[LAK ΔSCF on r2SCAN geometries] amorphous oxide with a metal composition of In:Ga:Zn = 3:1:2, O atom (of a hydroxyl; neighbours Zn at 2.07 Å (which has 4 O), In at 2.12 Å (5 O); H at 0.981 Å; 0.98 Å from the defect) at interstitial H (charge +1; as a hydroxyl; nearest metals Zn at 2.4 Å, In at 2.7 Å, In at 2.7 Å, In at 2.7 Å and Ga at 3.4 Å) (remark: a learned potential made the glass; without the cell's charged background, about 0.2 eV higher per unit of positive charge): XPS chemical shift ΔE_b of the O 1s level relative to its mean in the defect-free film = 1.46 eV
[dielectric-dependent range-separated hybrid r2SCAN] substrate-free 1L 2H-MoSe2 with one Pt adatom: favoured charge state q for E_F in the middle of the gap = 0.00 e, highest thermodynamically stable charge state = 1 e, stable charge state, min. = -1 e
[r2SCAN+rVV10] low-cristobalite SiO2(101) with 4.9 single silanol groups per square nanometre, reaction O-H* + AlMe2Cl → O-AlMeCl* + CH4 (first ligand exchange), surface cell area 1.63 nm²: Al–O distance for the bond formed in the reaction, in the product = 1.73 Å
[RPBE on rescaled r2SCAN geometries] RuSi [Pm-3m], free-standing 0.73 nm thick (100) film, 5 atomic layers, both faces Si-terminated, 300 K, current along [011] (remark: not checked against measurements): G_ball/W (ΔE_F = -0.2 eV) = 7.61 G₀/nm, G_ball/W (ΔE_F = -0.1 eV) = 8.20 G₀/nm, G_ball/W (ΔE_F = +0.1 eV) = 7.50 G₀/nm, G_ball/W (ΔE_F = +0.2 eV) = 7.07 G₀/nm
[transition-state theory on PBE0-D3(BJ)] the gas-phase reaction GaF3 + H2S → GaF2(SH) + HF (remark: not checked against measurements; the saddle lies below the separated products; the reactants first form a complex; the barrier from the reactants' complex may be much higher; at the collision or kT/h limit): log10 k_eff (s⁻¹) per molecule at 100 Pa co-reactant pressure and 200 °C = 6.9
[HSE06 on r2SCAN geometries] amorphous Ga-Zn mixed oxide with a molar Ga-to-Zn ratio of 2:1, O atom (bonded to 3 Ga and 1 Zn; 3.91 Å from the defect) at interstitial H (charge -1; as a hydroxyl; nearest metals Zn at 2.4 Å, Zn at 2.5 Å, Zn at 2.6 Å, Zn at 2.8 Å and Ga at 2.8 Å) (remark: such values missed their lab check; a learned potential made the glass; metals trap two of the electrons, and in HSE06 such forms are almost never as stable as charge +1; includes a lasting rearrangement of the glass): electric quadrupole coupling constant C_Q of the O-17 nucleus = -3.50 MHz
[PBE0-D3(BJ)/SMD//B3LYP-D4 with 12 explicit outer waters] aqueous equilibrium [Ru(H2O)6]³⁺ + C6H5O7³⁻ ⇌ [Ru(C6H5O7)(H2O)3] + 3 H2O, ligand, in any protonation state: citrate (remark: the same calculation in ωB97M-V/SMD missed its lab check; the method's mean absolute error on like measurements is 2.2 log units): log10 of the complex formation constant at 25 °C = 22.5
[r2SCAN] alpha-AlF3 [R-3c], interstitial O: Bader charge on O for defect charge state q = +1 = -0.13 e, Bader charge on O for defect charge state q = 0 = -0.70 e, Bader charge on O for defect charge state q = -1 = -1.21 e
[r2SCAN ΔSCF on r2SCAN+rVV10 geometries] W(110) (clean surface), surface W atom (bonded to H and 10 W, and to C and Si of the adsorbate; 0.1 Å above the adsorbate-free surface's top heavy atom; one of 2 alike) beside reacted SiHMe3 (split into C3H9Si (on W) and H (on W)), adsorbed at a surface density of 0.88 × 10¹⁴ per cm² (remark: its lab check passed, but had no case like this; other products may be lower): binding energy of the W 4f7/2 photoemission line (zero at the Fermi level, calibrated using one measured line) = 31.34 eV, W 4f7/2 binding energy shift relative to the substrate peak = -0.06 eV, W 4f7/2 CLS in the initial-state approximation, relative to the substrate peak = 0.09 eV, ΔBE_final(W 4f7/2) vs. substrate peak = -0.15 eV
[r2SCAN] V_OH defect (one H inside an O vacancy) in a-In-Ga-Zn-O with In:Ga:Zn = 4:2:3, defect charge 0, H bridging two Zn at 1.68 and 1.70 Å, H to nearest O 2.69 Å (remark: a learned potential made the glass): net Bader charge of H = -0.46 e
[r2SCAN ΔSCF on r2SCAN+rVV10 geometries] clean CoSi2(111) surface with Si–Co–Si trilayer termination, S atom (bonded to O and 2 Cl, and to Co of the surface) of intact adsorbed SOCl2, adsorbed at a surface density of 0.91 × 10¹⁴ per cm² (remark: its lab check passed, but had no case like this; at best metastable, as a reacted form is lower): binding energy of the S 2p3/2 photoemission line (zero at the Fermi level, calibrated using one measured line) = 165.55 eV
[rev-vdW-DF2] hydroxylated alpha-Al2O3 (0001) carrying 15.3 × 10¹⁴ bridging OH/cm², band of the O-H stretch of OH bonded to two Al (the higher in wavenumber of 2 such; 3 modes per cell) at the reacting site after the step O-H* + O-HfCl3* → (O)2HfCl2* + HCl (earlier: HfCl4 binds at O-H and loses Cl as HCl), 1.4 nm² supercell (remark: such values missed their lab check in r2SCAN+rVV10; the product may have lower forms): intensity-weighted ⟨ν̃_harm⟩ = 3711 1/cm